Task: estimate the MS0 result for Pt2In (P63/mmc).
Answer: volume per atom 16.4 Å3/atom

Task: estimate the PBEsol result for LaYAl2O6 (Imm2) (+1.6% uniaxial strain along [100]).
Answer: volume per atom 10.6 Å3/atom

Q: What does LDA give for FeN$_{3}$O$_{3}$Br (P6$_{3}$mc) (at p = 3 GPa)?
A: The volume per atom is 14.0 Å3/atom.

Q: What does r²SCAN+D3(BJ) give for MgAt$_{2}$ (P$\bar{3}$m1)?
A: The volume per atom is 37.4 Å3/atom.